Simulation summary

RuCuZn2 (No. 166) | HSE (remark: doubtful: it includes the strain energy of another functional's geometry) | formation energy 0.00 eV atom⁻¹
wurtzite ZnSe (No. 186) | DD-r2SCANH | computed largest spacing between adjacent energy levels near the Fermi level 2.949 eV | computed highest occupied to lowest unoccupied eigenvalue gap 2.949 eV [experiment: band gap 2.8 eV (wurtzite)]
TiFe2Si(1 1 0) surface (No. 225), slab thickness = 9.9 Å | GGA-PBEsol | work function Φ 4.52 eV
Fr2ZnSe2 (No. 72), neutral missing selenium atom (VSe), 30-site supercell, all Δμ = 0 relative to the elemental phases | PET-MAD-S 1.6+D3(BJ) (machine-learned potential) | ΔEf 3.65 eV
Ti4AlSiN2 (No. 187) | PET-MAD-S 1.6 (machine-learned potential) | elastic tensor component C44 146.6 GPa | ν (Hill average) 0.201 | polycrystalline longitudinal sound velocity 8.299 km/s | transverse sound velocity vt of the polycrystalline aggregate 5.077 km/s | Debye temperature from elastic constants 713.9 K
Rh2Pt (P-3m1), neutral Pt vacancy, 27-atom cell | HISS | DOS within ~0.4 eV of EF 0.856 states/eV per atom
NbMoSi (No. 62) | SCAN+rVV10 | DOS within ~0.4 eV of EF 0.633 states/eV per atom
Cd5STe4(1 0 0) surface (No. 119), slab thickness = 4.5 Å | HSE | average nearest-neighbor distance 2.675 Å | slab thickness between the outermost nuclei 3.262 Å | minimum distance between any two atoms 2.451 Å